[r2SCAN] Ca2ThO3 [P63/mmc, hexagonal], (21-30) face: WF = 2.5 eV